Calculated properties

crystal & system & functional & remark & result \\
\hline
amorphous SiO2 with 4.1 OH per nm² & reaction O-H* + Ru(EtCp)2 → O-Ru(EtCp)* + EtCpH (Ru(EtCp)2 = bis(ethylcyclopentadienyl)ruthenium) at a full inhibitor layer of butyl(dimethylamino)dimethylsilane (bound by SiMe2(nBu)(NMe2) + H* → SiC6H15* + C2H7N; 2.1 per nm²), 1.45 nm² cell & r2SCAN+rVV10 & an unconfirmed saddle; one patch of a glass that a learned potential made; the slab has a lower form & r‡(H–C) for the reacting atoms 1.36 angstrom; r‡(Ru–O) for the reacting atoms 2.24 angstrom; r‡(O–H) for the reacting atoms 1.23 angstrom; minimum reacting Ru-C separation at the transition state among 5 2.14 angstrom; reacting ruthenium–carbon distance at the transition state, longest of 5 2.97 angstrom \\
amorphous HfO2 with 6.7 OH per nm² & reaction [C4H9O3P]H* + Hf(MeCp)2Me(OMe) → [C4H9O3P]Hf(MeCp)2(OMe)* + CH4 (Hf(MeCp)2Me(OMe) = methoxo(methyl)bis(methylcyclopentadienyl)hafnium) at a full inhibitor layer of butylphosphonic acid (bound by BuPO3H2 + OH* → PC4H10O3* + H2O; 3.3 per nm²), less one molecule per cell,, 1.19 nm² cell & r2SCAN+rVV10 & an unconfirmed saddle; one patch of a glass that a learned potential made & r‡(H–C) for the reacting atoms 1.36 angstrom; r‡(Hf–O) for the reacting atoms 3.55 angstrom; r‡(O–H) for the reacting atoms 1.26 angstrom; r‡(Hf–C) for the reacting atoms 2.40 angstrom \\
amorphous Ta$_{2}$O$_{5}$ with 4.7×10¹⁴ OH/cm² & reaction [C6H5N]H* + Ru(EtCp)2 → [C6H5N]Ru(EtCp)* + EtCpH (Ru(EtCp)2 = bis(ethylcyclopentadienyl)ruthenium) at a full inhibitor layer of aniline (bound by aniline + OH* → C6H6N* + H2O; 3.9 per nm²), less one molecule per cell,, slab cell with a surface area of 1.27 nm² & r2SCAN+rVV10 & one patch of a glass that a learned potential made; the slab has a lower form & r‡(H–C) for the reacting atoms 1.39 angstrom; r‡(Ru–N) for the reacting atoms 2.21 angstrom; r‡(N–H) for the reacting atoms 1.29 angstrom; minimum reacting Ru-C separation at the transition state among 5 2.16 angstrom; reacting ruthenium–carbon distance at the transition state, longest of 5 3.06 angstrom \\
NH$_{2}$/NH-terminated amorphous Si$_{3}$N$_{4}$ (4.3 NH$_{2}$/nm², 4.3 NH/nm²) & reaction N-H* + Ru(PhEt)(Et-chd) → N-Ru(Et-chd)(PhEt·H)* (Ru(PhEt)(Et-chd) = (1-ethyl-1,4-cyclohexadiene)(ethylbenzene)ruthenium) at a full inhibitor layer of acetic acid (bound by AcOH + NH2* → C2H3O2* + NH3; 4.3 per nm²), less one molecule per cell,, slab cell with a surface area of 1.16 nm² & r2SCAN+rVV10 & a spectator ligand has slipped on or left its metal; an unconfirmed saddle; one patch of a glass that a learned potential made; the slab has a lower form & r‡(H–C) for the reacting atoms 2.21 angstrom; r‡(Ru–N) for the reacting atoms 2.16 angstrom; r‡(N–H) for the reacting atoms 1.57 angstrom; r‡(Ru–C) for the reacting atoms 2.14 angstrom \\